Simulation summary

Compound, System, Method, Result
the gas-phase abstraction RhCl3 + H → RhCl2 + HCl, -, ωB97X-D3(BJ), q_Hirshfeld(Rh) in product 1 0.49 e; length of the newly formed H–Cl bond in the second product 1.28 Å; H–Cl Mayer bond order in the second product (new bond) 0.99
gas-phase abstraction Rh(C2H4)2(acac) + OH → Rh(CH3C(O)CHC(CH2)O)(C2H4)2 + H2O, acac: acetylacetonate, ωB97X-D3(BJ), q_Hirshfeld(Rh) in product 1 0.36 e; length of the newly formed O–H bond in the second product 0.96 Å; O–H Mayer bond order in the second product (new bond) 1.00; O Hirshfeld charge (product 2) -0.33 e